Calculated properties

| Formula | Space group | System | Theory | Remark | Result |
|---|---|---|---|---|---|
| Cd₃SeTe₂ | I4/mmm, no. 139 | - | PBEsol | - | volume per atom 25.6 Å3/atom |
| hcp Pd | P6₃/mmc, no. 194 | -1% biaxial strain in the (10-10) plane | rev-vdW-DF2 | doubtful | avg. Fermi velocity vF 2.376 10⁵ m/s |
| AgAlCu₂ | P-6m2, no. 187 | - | RPBE | - | avg. Fermi velocity vF 9.732 10⁵ m/s |
| ScGa2BN4 | Pm | - | PBE | - | calculated band gap 2.25 eV |